DFT results

Al [Fm-3m], substitutional Mn (Al site) at the 1/2⟨110⟩ dislocation of 60° character, Burgers vector 1/2⟨110⟩, line along ⟨110⟩, glide plane (111), one defect per 8.5 Å of line | GGA-PBEsol | nearest-neighbor distance of Mn in the bulk 2.74 Å | net charge on the manganese atom from Löwdin population analysis, in the bulk 0.53 e | m<sub>Hirshfeld</sub>(Mn) in the bulk 1.66 Bohr magnetons
GaAs [F-43m], Mn_Ga at the Ga core of the vacancy-type Frank partial dislocation, Burgers vector 1/3⟨111⟩, line along ⟨110⟩, fault plane (111), lowest core structure found, one defect per 16.0 Å of line | r2SCAN meta-GGA | d<sub>NN</sub>(Mn), bulk, q = -1 2.49 Å | net charge on the manganese atom from Löwdin population analysis, for the bulk defect with total charge -1 1.06 e | Hirshfeld magnetic moment of Mn in the bulk in charge state -1 4.35 Bohr magnetons